Computed values

Within DFT-r2SCAN, Mg2Cd3Se3Te2 (R3m) is found to have a volume of 30.4 Å³/atom.

Within DFT-PBEsol, Sr2ZnAsSb (Cmc21) is found to have a volume of 29.2 Å³/atom.

NbPt (Pnma, no. 62) was studied in DFT-PBEsol, where its volume equals 16.2 Å³/atom.

Sn$_{2}$PtSe$_{6}$ (P$\bar{3}$m1, no. 164) was studied in r²SCAN+rVV10, where its volume equals 24.7 Å³/atom.